DFT results

Q: What does harmonic transition-state theory on optB88-vdW//rev-vdW-DF2 give for H loss from cyclo[CH(O)CHCHCH2CHCH]* to the surface, giving cyclo[CH(O)CHCHCHCHCH]* + H*, on Ir(100) (remark: the same calculation in rev-vdW-DF2 missed its lab check on barriers)?
A: The 200 °C forward rate constant, log10(k/s⁻¹) is 7.5, the 300 °C forward rate constant, log10(k/s⁻¹) is 8.6, the 400 °C forward rate constant, log10(k/s⁻¹) is 9.3 and the log10 of the backward rate constant in site⁻¹ s⁻¹ at 300 °C and unit coverages is 4.2.

Q: What does harmonic transition-state theory on r2SCAN+rVV10//rev-vdW-DF2 give for the reaction (CH3)3CNH2* → CH3C(CH2)(CH3)NH2* + H* on Mo(110) precovered with 10.7 F per nm² (1.12 nm² cell) (remark: the same calculation in rev-vdW-DF2 missed its lab check on clean surfaces' barriers; the layer rearranges into a higher form than its reference, and a lower one may exist; the layer has a lower arrangement that the search missed; may be too fast, as any rise to the separated fragments isn't counted)?
A: The 200 °C forward rate constant, log10(k/s⁻¹) is 5.3, the 300 °C forward rate constant, log10(k/s⁻¹) is 6.5 and the 400 °C forward rate constant, log10(k/s⁻¹) is 7.3.